bare Ru(0001), surface Ru atom (bonded to 9 Ru, and to Cl and Hf of the adsorbate; level with the adsorbate-free surface's top heavy atom) beside intact adsorbed HfCp2Cl2, coverage 0.99 per nm² / RPBE ΔSCF on r2SCAN+rVV10 geometries (remark: its lab check passed, but had no case like this; partly dissociated, with a bond stretched by over 18%) / Ru 3d5/2 core-level binding energy (CLBE, Fermi-level reference, aligned to one measured peak): 279.80 eV / Ru 3d5/2 core-level shift with respect to the substrate line: -0.20 eV
α-cristobalite SiO2(101) with 4.9 single silanols per nm², O atom (in C7H9O3Ru; bonded to O and C; one of 2 alike) of the adsorbed product of the step O-Ru(EtCp)* + O3 → O-Ru(EtCpO3)* (earlier: Ru(EtCp)(dmpd) binds at O-H and loses dmpd as Hdmpd; dmpd = 2,4-dimethylpentadienyl), coverage 0.61 per nm² / r2SCAN ΔSCF on r2SCAN+rVV10 geometries (remark: not checked against measurements; the product may have lower forms) / O 1s XPS shift, initial-state part (ref. O bonded to O in O$_3$ gas): -0.89 eV
m-HfO$_2$, substitutional palladium on the hafnium site, charge -1, spin 1/2, about C1 symmetry, nucleus: Hf with 7 O at 1.99 to 2.30 Å, 3.92 Å from the atom with the most spin / DD-PBE0 on HSE06 geometries / site spin magnetisation (Voronoi-cell integration): 0.008 electrons
gas-phase reaction of CpNi(η³-C3H5) with SiH(CH$_3$)$_3$ to give CpNiH and Si(CH$_2$CHCH$_2$)(CH$_3$)$_3$ / r2SCAN-D4//ωB97X-D3(BJ) (remark: not checked against measurements) / ΔH‡ (298 K, triplet path, vs. separated reactants): 132.0 kJ mol⁻¹
R3m-phase InGaZnO$_4$ doped on the In site at V/(V + In) = 11.1 at.% (1.4×10²¹ V atoms/cm³), ordered uncharged dopants of point symmetry m, crystal with separate gallium and zinc layers, r2SCAN-optimized lattice of the undoped material, spin-orbit effects ignored / r²SCAN (remark: not checked against measurements; another form is close in energy, and other methods may prefer it; the relaxation didn't fully converge) / mean energy of the second-lowest minority-spin vanadium d level in the conduction band above the valence band maximum: 5.29 eV / lower edge of the second-lowest minority-spin V d band in the conduction band relative to the VBM: 4.70 eV / top of the second-lowest minority-spin V d level in the conduction band above the valence band edge: 6.33 eV / occupied fraction of the second-lowest minority-spin V d-like level in the CB: 0.0 % / V share of the second-lowest minority-spin V d level in the conduction band: 48 %
bare cobalt (0001) substrate, band of the skeletal bend at C bonded to two C, Co and N (mixed with the Co-C stretch of C bonded to two C, Co and N; the highest in wavenumber of 3 such; one mode per cell) at the reacting site after the step aniline → NHPh* + H* (aniline dissociates at a bond to H), in-plane cell area of 0.8 nm² / PBEsol (remark: not checked against measurements; the product may have lower forms) / IR band intensity per simulation cell (electric field along the surface normal): 0.0 km/mol
oxygen-deficient La-doped rutile TiO$_2$ (2 Ti-site La and 1 O vacancy in 8 f.u.), (101) epilayer commensurately strained on SnO$_2$, most stable atomic arrangement identified, sp. gr. P1 / LDA (remark: not checked against measurements; the rutile cell is probably only metastable; the rutile cell is partly reconstructed; for one orientation of the dopants; the film keeps a shear from its dopants' order) / in-plane misfit strain from the basal lattice constant (tensile positive): -4.77 % / in-plane lattice-mismatch strain via c (negative if compressive): 5.28 %
SiC (P63mc), Ge on Si's site at the Si core of the basal 30° Shockley partial, 4H polytype, Burgers vector 1/3⟨1-100⟩, line along ⟨11-20⟩, glide plane (0001), core structure: glide set, with its core atoms paired along the line, one defect per 12.3 Å of line / r²SCAN (remark: this method missed its lab check in Si) / segregation energy to the dislocation for charge state 0, sign chosen so that positive means attraction: 0.16 eV
clean CoSi$_2$(111) with the surface stacking sequence Si/Co/Si, N atom (bonded to 2 C and Al, and to Si of the surface; one of 2 alike) of intact adsorbed Al(NMe2)3, θ = 0.91 nm⁻² / r2SCAN ΔSCF on r2SCAN+rVV10 geometries (remark: its lab check passed, but had no case like this) / N 1s core-level binding energy (CLBE, Fermi-level reference, aligned to one measured peak): 398.97 eV
cyclo[CH2CH2CH2CH2CH2CH2CH2CH2] adsorbed on Al/Cu-terminated θ-CuAl2(101) / rev-vdW-DF2 / ΔE$_{ZPE}$,ads: -0.01 eV / Bader charge on the adsorbate (net): -0.11 e / change in work function due to adsorption of one adsorbate per 1.41 nm²: -0.16 eV / highest unscaled harmonic adsorbate frequency ω$_{max}$: 2975 cm^-1
reaction Co(iPr-amd)2* → Co(CH3CH(CH2)NC(CH3)NCH(CH3)CH3)(iPr-amd)* + H* on Co/Si-terminated CoSi(100) precovered with 0.6 iPr-amd per nm², 1.56 nm² cell, iPr-amd: N,N'-diisopropylacetamidinate / r2SCAN+rVV10//rev-vdW-DF2 (remark: the same calculation in rev-vdW-DF2 missed its lab check on clean surfaces' barriers; the energy of spin polarization is rev-vdW-DF2's; an adsorbed state may be short-lived; the barrier may be far too high, as the path may not begin at the reactant's lowest pose; the slab's lower magnetic state isn't used; may be off by tenths of an eV, from the treatment of spin; may be bound too weakly, as this method favours another spin) / intrinsic activation energy of the surface step, from the adsorbed reactant: 1.33 eV
amorphous ternary oxide containing indium and zinc in a mole ratio of 1 to 2, O atom (bonded to 4 Zn at 1.93 to 2.02 Å), defect-free quenched configuration #3 / HSE06 on r2SCAN geometries (remark: such values missed their lab check; a learned potential made the glass) / C_Q (e²qQ/h) of ¹⁷O: 1.95 MHz
As1 Nb1 (No. 109), freestanding 0.68-nm-thick (112)-oriented thin film, non-symmetric slab, 6 layers of atoms, niobium-terminated upper face decorated with ordered nitrogen adatoms at an areal density of 3.2 nm⁻² / r²SCAN (remark: not checked against measurements; magnetic here, unlike the bulk, perhaps spuriously) / E$_{ads}$ per N atom (vs. ½ N$_2$, negative = exothermic, ZPE excluded): -1.15 eV
bare tungsten (110) substrate, band of the C-H stretch of CH bonded to two C and W (the highest in wavenumber of 3 such; 2 modes per cell) at the reacting site after the step aniline → NHPh* + H* (aniline dissociates at a bond to H), in-plane cell area of 1.1 nm² / rev-vdW-DF2 (remark: not checked against measurements; the product may have lower forms) / IR band intensity per simulation cell (electric field along the surface normal): 0.7 km/mol
alpha-Al$_2$O$_3$ (No. 167), pair made of substitutional carbon on the aluminum site and substitutional yttrium on the aluminum site, charge 0, spin 1/2, about C1 symmetry, nucleus: Y with 7 O at 1.98 to 2.98 Å, part of the defect, 3.19 Å from the atom with the most spin / PBEsol on HSE06 geometries (remark: the isotropic part lacks core polarization) / ⁸⁹Y isotropic hyperfine coupling constant: -10.5 MHz / axial component b of the ⁸⁹Y hyperfine tensor (where A∥ = a + 2b): -0.78 MHz
monoclinic ZrO2 (P21/c), Si on Zr's site next to a vacancy of O, charge -1, spin 1/2, on the O site with 3 Zr at a mean 2.09 Å, about C1 symmetry, nucleus: Zr with 6 O at 2.03 to 2.31 Å and 1 Si at 2.77 Å, 2.77 Å from the atom with the most spin / DD-PBE0 on HSE06 geometries (remark: the isotropic part lacks core polarization) / ⁹¹Zr anisotropic hyperfine coupling constant b (A∥ = a + 2b): -9.99 MHz
second reaction intermediate in the oxidation of the Ge–Si bond of a Ge(SiH$_3$)(OH)F-SiH$_3$ cluster (model of SiGe) by H$_2$O$_2$ in water, 3 further explicit waters, etchant at 1 mol/L, multistep oxidation; at this point: with the bond broken and nothing in its place / B3LYP-D4/C-PCM / internuclear distance of the scissile Ge–Si bond to the leaving group: 5.368 Å
transition state of the gas-phase reaction Ru(cyclo[CHCHCHCHN])(EtCp) + Si(NH2)4 → Ru(cyclo[CHCHCHCHN])(NH2) + Si(NH2)3(cyclo[C(CH2CH3)CHCHCHCH]), singlet path, step 2 of 2; second reactant: a molecular model of an amino group; surface modeled: silicon nitride / ωB97X-D3(BJ) / Ru–C separation for the bond that undergoes scission in the reaction: 2.14 Å / Mayer bond order of the Ru–C bond broken in the reaction: 1.31 / Si–N separation for the bond that undergoes scission in the reaction: 2.79 Å / Mayer bond order of the Si–N bond broken in the reaction: 0.11 / ruthenium–nitrogen distance for the bond that the reaction forms: 2.06 Å / Mayer bond order (MBO) of the Ru–N bond created during the reaction: 0.76
MnP-type NiSi (101) twin boundary with Co in place of Si, segregant areal density 0.99 nm^-2 / PBEsol + Landauer transport (remark: the same calculation in r2SCAN missed its lab check on pure metals' clean boundaries; a lower structure may exist; what a magnetic solute adds depends strongly on the functional; may not be converged) / solute-induced increase in specific grain boundary resistance: 0.67 fΩ m² / specific resistance (resistance × area): 2.28 fΩ m² / ⟨R⟩, average electron reflection probability: 59.0 % / Landauer conductance per unit area: 0.2589 ×10¹⁵ S/m²
complexation of [La(SO$_4$)(H$_2$O)$_8$]⁺ by SO$_4$²⁻ in aqueous solution, forming [La(SO$_4$)$_2$(H$_2$O)$_7$]⁻ and releasing H$_2$O, ligand, in any protonation state: sulfate / PBE0-D3(BJ)/SMD//B3LYP-D4 with 12 explicit outer waters (remark: the same calculation in ωB97M-V/SMD missed its lab check; the method's mean absolute error on like measurements is 3.3 log units) / log₁₀ K$_{bind}$ (25 °C): 3.5
β-Si3N4(0001) with 6.0 NH2 and 6.0 NH per nm², etch step (*N)2(*NH)Ti(NH2) + HF(g) → (*N)2(*NH)TiF + NH3(g) (HF replacing NH2; Ti in place of the reacting Si atom), 1.50 nm² cell / r2SCAN+rVV10 (remark: not checked against measurements) / energy of reaction for infinitely separated reactants and products: -1.36 eV / ΔE$_{rxn}$ from isolated reactants to adsorbed products (before desorption): -1.63 eV / energy required to desorb the volatile reaction product: 0.27 eV
cubic Y2O3 (Ia-3), Hf on Y's site next to N on O's site, charge +1, spin 1/2, on the Y site with 6 O at a mean 2.28 Å, about C1 symmetry, nucleus: O with 4 Y at 2.21 to 2.34 Å, 4.66 Å from the atom with the most spin / DD-PBE0 on HSE06 geometries / a$_{iso}$(¹⁷O): -4.93 MHz / anisotropic ¹⁷O hyperfine coupling constant b (A∥ = a + 2b): -2.07 MHz / ¹⁷O quadrupole coupling constant: -0.83 MHz / site spin magnetisation (Voronoi-cell integration): 0.011 electrons
cubic BP, substitutional fluorine on the phosphorus site, charge state -1, 1 unpaired electron, off-center F, free-carrier scattering neglected, defect concentration 1×10²⁰ cm⁻³ / r2SCAN + T-matrix and Boltzmann transport (remark: this method missed its lab check on dopants that give free carriers; leaves out scattering by the defect's spin or reorientation) / k$_L$ (T = 300 K, boundary scattering length 20 nm): 24.5 W/m·K / k$_L$ (T = 300 K, boundary scattering length 100 nm): 49.3 W/m·K / k$_L$ (T = 300 K, boundary scattering length 1000 nm): 83.0 W/m·K
CCF$_2$ adsorbed on the Rh(100) surface / r2SCAN+rVV10//rev-vdW-DF2 (remark: the same calculation in rev-vdW-DF2 missed its lab check) / formation energy taking CH$_4$(g), HF(g) and H$_2$(g) as reference states: 2.99 eV